Sr3Al2Sn2 (Immm), (100) surface, 6.7 Å film / DFT-PBEsol / γ_surf: 0.90 J m-2
CdSnCl6 (R-3) / DFT-PBEsol (remark: doubtful) / m_h* (harmonic average over directions): 1.983 m_0
AsPN2F4 (Cm) / r2SCAN+D3(BJ) / bulk modulus B: 16 GPa
La4CoBiSb (Amm2) / vdW-DF-cx / density of electronic states g(E) within roughly 0.4 eV on either side of the Fermi level: 0.686 states/eV per atom / enthalpy of mixing ΔH_mix from the Cmmm end members La4CoBi2 and La4CoSb2: 0.603 meV atom⁻¹
Be3HgZn2Te6 (P3m1), neutral Te vacancy (next to 3 Be and 1 Hg), 36-atom cell / DFT (r2SCAN) (remark: doubtful) / net spin magnetisation per cell: 0.446 Bohr magnetons / maximum spin magnetic moment on a single atom: 0.041 Bohr magnetons
Hf3AlN (Cmcm) / DFT (r2SCAN) / lattice parameter a: 3.307 angstrom / b lattice parameter: 11.35 angstrom / c lattice constant: 8.858 angstrom
Na3POS3 (Cmc21), O_i^0 center, 32-atom cell / hybrid DFT (HSE06) / greatest distance moved by any host atom: 0.773 angstrom
BaMgF4 (Cmcm), (0 1 0) surface, 21.6 Å film / hybrid DFT (HSE06) / valence band maximum below the vacuum level: 9.71 eV
TaTe2 (P-6m2), isolated sheet, 1 layer / rVV10 / vacuum work function: 5.02 eV
MnCuGa (P-6m2), (11-20) surface, 10.2 Å film / PET-OMat-S (machine-learned potential) / γ_surf: 1.35 J m-2
NaAuI4O12 (P1), Zr_I center (site 2 of 4), 1 in 8 / DFT (r2SCAN) / net spin magnetisation per cell: 1 Bohr magnetons / maximum spin magnetic moment on a single atom: 0.283 Bohr magnetons
Ba3FeTa2O9 (P-3m1), V_O^0 center (next to 1 Fe and 1 Ta), 30-atom cell / DFT-PBEsol / density of electronic states g(E) within roughly 0.4 eV on either side of the Fermi level: 0.241 states/eV per atom / spin polarisation of the electronic states near the Fermi level: -81.33 % / net spin magnetisation per cell: 6.02 Bohr magnetons / maximum spin magnetic moment on a single atom: 3.405 Bohr magnetons
TaAu5 (C2/m), (1 0 0) surface, 6.0 Å film / DFT (r2SCAN) / γ_surf: 1.02 J m-2
Y5Ga2Sn (Fmmm), V_Y^0 center (3-fold site), 32-atom cell / DFT (r2SCAN) / density of electronic states g(E) within roughly 0.4 eV on either side of the Fermi level: 0.786 states/eV per atom
Zr8Ni2AlGa (P422) / N12 / density of electronic states g(E) within roughly 0.4 eV on either side of the Fermi level: 1.249 states/eV per atom
TiAuZn2 (F-43m), (1 1 0) surface, 6.6 Å film / r2SCAN+SOC / computed energy band gap: 0.00 eV